* tetragonal Fe₄Pt₄Ni (space group #139): PBEsol DOS within ~0.2 eV of E_F 1.060 states/eV per atom, electron spin polarization in an energy window around E_F -50.33 %, largest local magnetic moment (spin contribution) 2.864 Bohr magnetons
* CaV2Ga4 (space group I4/mmm), (101) surface, 8.1 Å film: rMS-RPBEl DOS within ~0.2 eV of E_F 0.625 states/eV per atom
* tetragonal LaSc₅Al₄ (space group #123): HSE06 DOS within ~0.2 eV of E_F 0.412 states/eV per atom
* trigonal TiMoN₂ (101̄0) surface (space group #164), 7.4 Å film: r2SCAN DOS within ~0.2 eV of E_F 0.567 states/eV per atom